First-principles data

Zn2Mn2Nb2O9 (P-3c1) was studied in r2SCAN meta-GGA, where its maximum local magnetic moment equals 4.01 Bohr magnetons, its volume magnetization μ_0M equals 0.00 T and its magnetic energy difference ΔE = E_other − E_FM (lowest-energy other order) equals -61 meV per magnetic atom.
C14 ZrFe2 was studied in r2SCAN meta-GGA, where its maximum local magnetic moment equals 2.63 Bohr magnetons, its volume magnetization μ_0M equals 0.95 T, its modulus of the electron spin polarization P(E_F) equals 14 % and its magnetic energy difference ΔE = E_other − E_FM (lowest-energy other order) equals 126 meV per magnetic atom. As measured, ZrFe2 (cubic Laves, Fd-3m) has a saturation moment per atom of 1.04 μB (polycrystal, 4.2 K, saturation magnetization). As measured, ZrFe2 (MgCu2 type, Fd-3m) has an ordered moment of 1.56 μB (for Fe).
Within r2SCAN+rVV10, CoMoC2O4N2H8 (P21/c) (remark: the magnetic order is undecided) is found to have a maximum local magnetic moment of 2.53 Bohr magnetons, a volume magnetization μ_0M of 0.21 T and a magnetic energy difference ΔE = E_other − E_FM (lowest-energy other order) of -1 meV per magnetic atom.
In2VTe4 (P-3m1, #164) was studied in r2SCAN+rVV10 (remark: the magnetic order is undecided), where its maximum local magnetic moment equals 2.60 Bohr magnetons, its volume magnetization μ_0M equals 0.15 T and its magnetic energy difference ΔE = E_other − E_FM (lowest-energy other order) equals -1 meV per magnetic atom.
Fe4GeAs3 (Pm, #6) was studied in r2SCAN meta-GGA, where its maximum local magnetic moment equals 2.16 Bohr magnetons, its volume magnetization μ_0M equals 0.00 T, its modulus of the electron spin polarization P(E_F) equals 0.00 % and its magnetic energy difference ΔE = E_other − E_FM (lowest-energy other order) equals -68 meV per magnetic atom.
Within r2SCAN+U, MgTi5O10 (P21, #4) is found to have a maximum local magnetic moment of 0.63 Bohr magnetons and a volume magnetization μ_0M of 0.00 T.
Within DFT (PBEsol), Y2Ge (P-62m, #189) (remark: the magnetic order is undecided) is found to have a maximum local magnetic moment of 0.16 Bohr magnetons, a volume magnetization μ_0M of 0.00 T, a modulus of the electron spin polarization P(E_F) of 0.00 % and a magnetic energy difference ΔE = E_other − E_FM (lowest-energy other order) of -1 meV per magnetic atom.
Within r2SCAN+U, CsFe(SO4)2 (P-3, #147) is found to have a maximum local magnetic moment of 4.08 Bohr magnetons, a volume magnetization μ_0M of 0.00 T and a magnetic energy difference ΔE = E_other − E_FM (lowest-energy other order) of -5 meV per magnetic atom.
YFe2Co2B (Cmmm) was studied in r2SCAN meta-GGA, where its maximum local magnetic moment equals 2.45 Bohr magnetons, its volume magnetization μ_0M equals 0.00 T, its modulus of the electron spin polarization P(E_F) equals 0.00 % and its magnetic energy difference ΔE = E_other − E_FM (lowest-energy other order) equals -8 meV per magnetic atom. Experiment gives YFe2Co2B (P6/mmm) an ordered moment of 2 μB (for Fe, 300 K, 2c site, neutron diffraction) and a saturation moment per atom of 0.917 μB.
Within r2SCAN meta-GGA, In7V8ReO32 (C2/m, #12) (remark: the magnetic order is undecided) is found to have a maximum local magnetic moment of 1.05 Bohr magnetons, a volume magnetization μ_0M of 0.04 T and a magnetic energy difference ΔE = E_other − E_FM (lowest-energy other order) of 0.0 meV per magnetic atom.
Ho5PdSb2 (Pnma, #62) was studied in r2SCAN+rVV10 (remark: 4f moments left out; the magnetic order is undecided), where its maximum local magnetic moment equals 0.08 Bohr magnetons, its volume magnetization μ_0M equals 0.05 T and its modulus of the electron spin polarization P(E_F) equals 6 %.
Within r2SCAN meta-GGA, Zr9C2N4 (P-3c1, #165) is found to have a maximum local magnetic moment of 0.02 Bohr magnetons, a volume magnetization μ_0M of 0.03 T and a modulus of the electron spin polarization P(E_F) of 12 %.
Within r2SCAN meta-GGA, HoFeSi3 (Cmmm, #65) (remark: 4f moments left out) is found to have a maximum local magnetic moment of 1.26 Bohr magnetons, a volume magnetization μ_0M of 0.00 T, a modulus of the electron spin polarization P(E_F) of 0.00 % and a magnetic energy difference ΔE = E_other − E_FM (lowest-energy other order) of -5 meV per magnetic atom.
Within r2SCAN meta-GGA, Sc3IrO7 (C2221) is found to have a maximum local magnetic moment of 0.82 Bohr magnetons, a volume magnetization μ_0M of 0.00 T and a magnetic energy difference ΔE = E_other − E_FM (lowest-energy other order) of -26 meV per magnetic atom.
Within r2SCAN meta-GGA, Cr2Ta3O12 (P2/c, #13) is found to have a maximum local magnetic moment of 1.31 Bohr magnetons, a volume magnetization μ_0M of 0.13 T, a modulus of the electron spin polarization P(E_F) of 100 % and a magnetic energy difference ΔE = E_other − E_FM (lowest-energy other order) of 21 meV per magnetic atom.
Within r2SCAN meta-GGA, RuZn3 (I4/mmm) is found to have a maximum local magnetic moment of 0.72 Bohr magnetons, a volume magnetization μ_0M of 0.00 T, a modulus of the electron spin polarization P(E_F) of 0.00 % and a magnetic energy difference ΔE = E_other − E_FM (lowest-energy other order) of -10 meV per magnetic atom.